Calculated properties

* RbInBiH (No. 160): r2SCAN computed maximum bandgap in the neighbourhood of the Fermi energy 0.233 eV, computed E_LUMO − E_HOMO 0.233 eV
* Sc4GeO8 (No. 12), neutral scandium-site vacancy (VSc) (4-fold site), supercell size: 26 atoms: LDA computed maximum bandgap in the neighbourhood of the Fermi energy 2.791 eV, computed E_LUMO − E_HOMO 0.282 eV